Relaxed structures from a DFT study of an ordered monolayer of the carboxylic acid C9H18O2 (R-COOH → RCOO* + H*, R = octyl, H* on a surface anion) on bare α-Al2O3(0001)

They can include metastable forms, forms that only their symmetry keeps from distorting, and reference structures, such as a clean host or a free molecule. Many lattices were held, and may come from another functional. Learned potentials proposed many of the starting structures, and made any amorphous part.

A slab (16 Al, 9 C, 18 H and 26 O atoms), relaxed in rev-vdW-DF2 with the first 10 atoms held:
69
Lattice="2.6948 7.7793 0 -4.4914 1.5559 0 0 0 36" pbc="T T F"
Al -4.49 1.556 1
Al -0.897 4.668 1
O -1.574 0.59 1.137
O -3.192 2.625 1.137
O -0.621 3.009 1.137
O -2.472 5.258 1.137
O 0.401 5.737 1.137
O -1.519 7.677 1.137
Al -3.592 4.149 2.002
Al 0.001 7.261 2.002
Al -1.796 2.074 2.301
Al -2.694 6.743 2.303
O -0.213 1.62 3.3
O -2.188 3.668 3.305
O 0.615 4.042 3.294
O -1.119 6.291 3.303
O 1.398 6.781 3.299
O -0.285 8.714 3.298
Al -0.888 4.673 4.198
Al 2.693 7.775 4.183
Al -3.584 4.15 4.614
Al -0.009 7.253 4.644
O -1.409 0.499 5.5
O -3.379 2.517 5.524
O -0.606 3.215 5.511
O -2.303 5.147 5.52
O 0.219 5.62 5.496
O -1.518 7.904 5.523
Al -1.778 2.088 6.452
Al 1.794 5.201 6.538
Al -0.906 4.691 6.8
Al 2.635 7.762 6.772
O -2.983 1.101 7.739
O -0.413 1.511 7.675
O -2.038 3.531 7.666
O 0.602 4.267 7.708
O -1.298 6.207 7.663
O 1.538 6.679 7.672
Al 0.881 2.603 7.873
Al 0 7.145 8.297
H -2.967 1.589 8.656
O -0.098 7.392 10.07
O -3.222 1.825 10.189
C -0.529 8.461 10.701
H 1.488 5.974 11.355
H -1.81 6.237 11.544
C -2.205 7.152 12.018
C -1.074 8.195 12.081
H -1.423 9.146 12.513
H -0.24 4.649 12.62
H 0.926 3.328 12.746
H -0.25 7.812 12.711
C 0.555 4.232 13.269
C 1.695 5.248 13.383
H -1.987 3.247 13.846
H 1.322 6.166 13.88
H -0.828 1.917 13.96
H -2.003 6.401 14.043
C -1.192 2.821 14.489
C -0.046 3.827 14.614
H -3.749 1.805 15.089
H -0.411 4.73 15.141
H 0.112 8.249 15.239
H 0.748 3.4 15.257
C -2.931 1.405 15.711
C -1.79 2.414 15.837
H -2.152 3.32 16.358
H -0.992 1.994 16.476
H -0.66 8.923 16.693

A slab (16 Al, 9 C, 18 H and 26 O atoms), relaxed in rev-vdW-DF2 with the first 10 atoms held:
69
Lattice="2.6948 7.7793 0 -4.4914 1.5559 0 0 0 36" pbc="T T F"
Al -4.49 1.556 1
Al -0.897 4.668 1
O -1.574 0.59 1.137
O -3.192 2.625 1.137
O -0.621 3.009 1.137
O -2.472 5.258 1.137
O 0.401 5.737 1.137
O -1.519 7.677 1.137
Al -3.592 4.149 2.002
Al 0.001 7.261 2.002
Al -1.795 2.077 2.301
Al -2.694 6.74 2.303
O -0.218 1.619 3.295
O -2.195 3.668 3.298
O 0.612 4.05 3.301
O -1.109 6.289 3.298
O 1.404 6.781 3.304
O -0.28 8.712 3.303
Al -4.488 1.558 4.182
Al -0.902 4.669 4.201
Al -3.588 4.16 4.634
Al 0.005 7.251 4.621
O -1.392 0.489 5.525
O -3.399 2.52 5.506
O -0.622 3.207 5.497
O -2.274 5.15 5.495
O 0.23 5.638 5.531
O -1.508 7.87 5.52
Al -1.822 2.111 6.454
Al -2.692 6.702 6.529
Al -0.883 4.629 6.81
Al -1.772 9.31 6.767
O -2.029 3.536 7.65
O -2.938 1.131 7.668
O -0.353 1.551 7.718
O 0.642 4.211 7.673
O -1.297 6.156 7.709
O 1.606 6.681 7.698
Al 0.005 7.232 7.865
Al -3.482 4.202 8.302
H -0.831 1.364 8.634
O -1.026 1.119 10.097
O -3.625 3.907 10.086
C 0.011 1.55 10.666
H -0.299 8.721 11.359
H -2.033 8.391 11.517
C -1.177 8.891 12.005
C 0.332 1.07 12.058
H -3.298 3.182 12.458
H 0.287 6.633 12.635
H -0.544 1.26 12.703
H -1.438 6.264 12.71
C -0.618 6.765 13.26
C -0.933 8.259 13.375
H -2.793 0.996 13.888
H -0.924 4.08 13.921
H 0.803 4.444 13.851
H -1.823 8.404 14.019
C -0.103 4.578 14.475
C -0.414 6.07 14.605
H -3.18 3.777 15.081
H -0.426 1.857 15.19
H -1.32 6.202 15.228
H 0.408 6.567 15.157
C 0.404 2.388 15.686
C 0.099 3.879 15.821
H -0.805 4.019 16.441
H 0.921 4.379 16.367
H 0.564 1.914 16.667
